monoclinic Ge1 Si5 (C2)
functional: r²SCAN+rVV10
heat of formation: 0.08 eV atom⁻¹

TcSi2CN3 (Pnma)
functional: r2SCAN meta-GGA
volume per atom: 10.5 Å³ per atom

Gd2Hf2O7 (Pmm2)
functional: r2SCAN meta-GGA
remark: the magnetic order is undecided
maximum local magnetic moment: 6.85 μ_B
spontaneous magnetization: 0.00 T
energy advantage of parallel spin alignment over the best alternative arrangement: -2.5 meV per magnetic atom

triclinic nickel iron oxide NiFe5O9 (P-1)
functional: r²SCAN+U
bulk modulus: 208 GPa

monoclinic praseodymium bromide Pr2Br5 (P21/m)
functional: r²SCAN+rVV10
remark: 4f moments left out; the magnetic order is undecided
magnetization M: 0.00 μ_B/atom

orthorhombic arsenic tritelluride (As2Te3) (Pnma)
functional: HSE06 hybrid DFT
theoretical minimum direct band gap: 0.67 eV
expt.: As2Te3 (monoclinic, C2/m): band gap = 1.0 eV (0 K)

hexagonal tantalum niobium tin carbide Ta2Nb2SnC2 (P63/mmc), spin polarization neglected
functional: r2SCAN meta-GGA
heat of formation: -0.55 eV atom⁻¹

Co6Sn2N (Fm-3m)
functional: r2SCAN meta-GGA
ρ: 9.54 g/cm3
energy above the convex hull of competing phases: 121 meV/atom
atomisation energy per atom: 4.29 eV atom⁻¹
Fermi-level density of states: 0.43 per eV per atom